We ran HSE on RbLiCuP (space group P21/m) and found that its average distance from the Li site to its 7 nearest neighbors is 2.736 angstrom.
When LiBi2NbSe6 (space group C2/m) is calculated with GGA-PBEsol, the average distance from the Li site to its 7 nearest neighbors is 2.957 angstrom.